Computed values

Al5Co4Nb3 (#6)
functional: optB88-vdW
density of states within about 0.4 eV of the Fermi energy: 0.855 states/eV per atom

orthorhombic Sb2Se3 (Pnma)
functional: rev-vdW-DF2
effective mass of electrons: 0.42 mₑ
lab value: electron mass = 2.2 m_e

AlGa3P4 (P-43m)
functional: PBE+D3(BJ)
volume per atom: 20.4 Å³ per atom

GeC2Si7 (Cm)
functional: DFT-PBE
volumetric mass density: 3.019 g/cm^3
mean distance to the closest neighbouring atom: 2.027 angstrom
cell length a: 18.61 angstrom
length of lattice vector b: 3.530 angstrom
lattice parameter c: 5.095 angstrom
lattice angle β of the conventional cell: 105.5 degrees

NiFeB2 (#31), (100) facet, 9.2 Å film
functional: DFT-r2SCAN
remark: doubtful
density of states within about 0.2 eV of the Fermi energy: 0.398 states/eV per atom

4H-Ag (#194), neutral silver vacancy (site 2 of 2), 36-atom cell, from the pure elements
functional: MEAM (force field)
defect formation enthalpy ΔHf: 0.95 eV

InGa2N3 (Cmc21), (100) surface, 5.0 Å film
functional: WC
remark: doubtful: it includes the strain energy of another functional's geometry
surface energy σ: 1.86 J/m²

AuLi2Mg3 (#164), (10-10) facet, 16.1 Å film
functional: DFT-PBEsol
workfunction: 3.20 eV

SnCdPt2 (#187), (11-20) facet, 8.3 Å film
functional: DFT-r2SCAN
remark: doubtful
density of states within about 0.2 eV of the Fermi energy: 0.342 states/eV per atom

Hf3Mo2WN6 (P3)
functional: DFT-PBE
volume per atom: 11.6 Å³ per atom

NbTaC2 (#166)
functional: AM05
density of states within about 0.4 eV of the Fermi energy: 0.344 states/eV per atom

C14 Os2Sc, (10-10) facet, 4.5 Å film
functional: DFT-PBEsol
density of states within about 0.2 eV of the Fermi energy: 1.486 states/eV per atom

Ga3Al2As3P2 (Cm)
functional: PBE+D3(BJ)
remark: doubtful
effective mass of electrons: 0.10 mₑ

HfSnS2Se2, sheet
functional: DFT-PBEsol
cell length a: 3.666 angstrom
length of lattice vector b: 6.505 angstrom
thickness excluding van der Waals radii: 3.226 angstrom

CuZnSi2O6 (#8)
functional: DFT-r2SCAN
remark: doubtful: it includes the strain energy of another functional's geometry
heat of formation: -1.99 eV per atom

GeSiO4 (#65), (100) facet, 6.1 Å film
functional: WC
ionization energy: 8.17 eV